Simulation summary

## Al$_5$Ru$_4$Fe (P4/mmm)
r2SCAN results
density: 7.48 g/cm³

## ZnBi$_2$O$_4$ (P4$_2$/mbc)
r2SCAN shifted to the HSE06 gap results
refractive index for 589 nm light polarised normal to the c axis: 2.27
index of refraction for c-polarized light (589 nm): 2.25

## NdCd (Pm-3m)
r2SCAN results
DOS at E$_F$: 0.92 per eV per atom

## C$_{12}$H$_8$FeMoN$_2$O$_4$ (P2$_1$/m)
r2SCAN+rVV10 results
on-site magnetic moment m_Fe: 3.42 μ_B